Simulation summary

Ga<sub>5</sub>InS<sub>4</sub>Se<sub>2</sub> [Cm], 2D slab, 1-layer-thick film
functional: rVV10
remark: doubtful
ionisation energy: 6.29 eV

Pt<sub>3</sub>RhV<sub>2</sub> (110) [Pmm2], 8.7 Å thick layer
functional: HISS
remark: doubtful: it includes the strain energy of another functional's geometry
surface energy σ: 2.39 J/m²